Simulation summary

| Formula | Space group | System | Method | Calculated band gap [eV] | observed |
|---|---|---|---|---|---|
| orthorhombic copper gallium telluride | Pna21, orthorhombic | - | HSE06 hybrid DFT | 1.46 | CuGaTe2 (chalcopyrite, I-42d): band gap 1.23 eV |
| rhombohedral silicon carbide | R3m, rhombohedral | start: r²SCAN | GW (G0W0 from r2SCAN) | 3.24 | SiC (phase not stated): band gap 3.0 eV (298 K) |